Calculated properties

Task: estimate the LDA result for In3SnPb2Sb3 (R3) (remark: doubtful: it includes the strain energy of another functional's geometry).
Answer: energy of mixing from InSnSb and InPbSb in the P3m1 structure 1.150 meV/atom